First-principles data

crystal, symmetry, method, net spin moment [μB/atom]
Fe₄GdSi₄, P4/nmm, DFT (r2SCAN), 1.00
chalcopyrite NaPN₂, -, r2SCAN+rVV10, 0.00
Fe₂CuNaS₄, Cm, DFT (r2SCAN), 0.00
MoVF₆, Fm3̄m, r2SCAN+U, 0.12
FeSbOF₆, Imma, r2SCAN+U, 0.00
CoVAs, Pnma, DFT (LDA), 0.00
SrCaPb, Pnma, DFT-PBE, 0.00
Sn₅Cs₂Xe₃S₁₀, C2/m, DFT (r2SCAN), 0.00